With r2SCAN+rVV10, we obtain for monolayer SnS in the SnS-type structure (nonpolar phase at the polar phase's lattice constants, under +1% biaxial strain) (remark: not checked against measurements) an energy relative to the polar form of 152.56 meV per 4-atom cell.
With BEEF-vdW on rescaled rev-vdW-DF2 geometries, we obtain for outward diffusion of F at the Si-terminated C54-TiSi2(111) surface (axes a < b < c, the most weakly bound atom of an adsorbed layer of 10.3 F atoms/nm² (7 per cell), with the others left on the surface, from its most stable site 2.15 to 4.3 Å deep to that up to 2.15 Å deep) (remark: not checked against measurements; the clean surface is partly reconstructed; the layer reconstructs the surface, and other reconstructions may be lower; metastable, as a structure with a displaced host atom lies lower; the saddle leads to a state with a displaced host atom) an overall barrier (without zero-point energy) of 0.18 eV.
Calculations on Mo on Al's site in wurtzite AlN (P63mc) (in its lowest form at each charge) with HSE06 hybrid DFT (remark: not checked against measurements) yield a lowest principal value of the elastic dipole (positive if it expands the crystal) (charge +1, Fermi level at the valence band top) of 5.9 eV, a middle principal value of the elastic dipole (positive if it expands the crystal) (charge +1, Fermi level at the valence band top) of 5.9 eV and a highest principal value of the elastic dipole (positive if it expands the crystal) (charge +1, Fermi level at the valence band top) of 8.2 eV.
Calculations on atomic Al adsorbed on Al/Ni-terminated NiAl(110) precovered with 12.8 Al per nm² (0.94 nm² of surface per periodic cell) with r2SCAN+rVV10//rev-vdW-DF2 (remark: the same calculation in rev-vdW-DF2 missed its lab check on clean surfaces) yield a formation energy (against Al(s)) of 0.19 eV and a change in adsorption energy from the clean surface (positive if weaker) of -0.08 eV.